Calculations on a (110)-oriented surface of Cs2NbBr2I4 (C2/m) (6.8-Å-thick slab) with TASK yield a work function φ of 3.6 eV. Calculations on the (11-20) surface of HfN (P63/mmc) (7.9 Å film) with DFT-HSE06 yield a work function φ of 3.7 eV. In experiments on HfN (Fm-3m), the work function is 3.7 eV. With DFT (LDA), we obtain for v_Te^0 in copper molybdenum telluride (Cu2MoTe4) (I-4) (supercell size: 35 atoms) a calculated width of the largest electronic gap close to E_F of 0.339 eV and a calculated energy gap between occupied and unoccupied states of 0.339 eV. Calculations on In substituting for Mg in Mg2Ga (P63/mmc) (1 in 36) with WC (remark: doubtful: it includes the strain energy of another functional's geometry) yield a ΔE_sub of 0.0 eV. Calculations on a (100)-oriented surface of In2Al3P2As3 (C2) (9.1-Å-thick slab) with vdW-DF yield a calculated lowest direct bandgap of 1.246 eV. Calculations on the Mn-Ni compound Mn3Ni (P63/mmc) with DFT-PBEsol yield a volume per atom of 10 Å³/atom. Calculations on AgSi2As3 (Cc) with DFT-r2SCAN yield a bulk modulus of 72 GPa. Calculations on a (11-20)-oriented surface of cesium calcium indium bromide (CsCaInBr6) (P312) (3.6-Å-thick slab) with DFT-PBEsol yield a γ_surf of 0.1 J m-2.